When tetragonal intermetallic Ti3Ni2Ga (P4/mmm, no. 123) (using the Sc3Ni2Ga cell parameters) is calculated with DFT-r2SCAN, the average DOS within approximately ±0.2 eV of the Fermi level is 0.835 states/eV per atom, the spin polarization P close to the Fermi level is -3.82 %, the largest on-site spin moment is 0.952 Bohr magnetons, the direction-averaged Drude plasma frequency is 3.551 eV, the bare in-plane plasma frequency ω_p,ab is 4.127 eV and the Drude plasma energy ħω_p along the c axis is 1.943 eV.
We ran optB88-vdW on TiIrRhIn (I-4m2) and found that its formation enthalpy is -0.61 eV/atom.
We ran PET-OMat-S (machine-learned potential) on tetragonal intermetallic Ti3RePt2 (P4/mmm, no. 123) and found that its compression modulus is 195 GPa.
When orthorhombic hafnium titanium oxide HfTi2O (Cmmm, no. 65) is calculated with DFT-HSE06 (remark: without LO-TO splitting), the highest optical phonon frequency at Γ is 555 cm-1.